Simulation summary

Formula & Symmetry & Method & Result & observed \\
\hline
Ba$_4$CaCdBi$_4$ & I222 & HSE06 hybrid DFT & computed least direct gap 1.05 eV & - \\
lithium dihydrogen phosphate & P2$_1$ & HSE06 hybrid DFT & computed least direct gap 7.36 eV & - \\
CsCu$_3$TiS$_4$ & P$\bar{4}$3m & HSE06 hybrid DFT & computed least direct gap 3.31 eV & - \\
CsNaSe & P4/nmm & HSE06 hybrid DFT & computed least direct gap 3.11 eV & - \\
RbPS$_3$ & C222$_1$ & HSEsol & computed least direct gap 3.97 eV; density 2.59 g/cm³; energy above competing phases 11 meV/atom & - \\
CaCu3O4 & Pm-3n & r2SCAN meta-GGA & computed least direct gap 0.42 eV & - \\
rutile titanium dioxide & - & r2SCANh & computed least direct gap 3.10 eV; density 4.29 g/cm³; energy above competing phases 15 meV/atom & smallest direct gap 3.2 eV (rutile), density 4.25 g/cm³ (rutile) \\
TlBr & I41/a & HSE06 hybrid DFT & computed least direct gap 3.25 eV & TlBr (CsCl structure, Pm-3m): smallest direct gap 3.02 eV (4.2 K, X6+ to X6-) \\
In$_2$AlRhS$_6$ & R3 & r2SCANh & computed least direct gap 2.20 eV; density 4.76 g/cm³; energy above competing phases 46 meV/atom & - \\
calcium ferrite & Cmcm & r2SCAN+U & computed least direct gap 2.34 eV & CaFe2O4 (Pnma): band gap 1.9 eV (p-type) \\
CaAlIrO5 & C2/c & r2SCAN meta-GGA & computed least direct gap 0.37 eV & - \\
MgHfF$_6$ & Fm$\bar{3}$m & HSE06 hybrid DFT & computed least direct gap 9.71 eV; density 4.14 g/cm³; energy above competing phases -54 meV/atom & - \\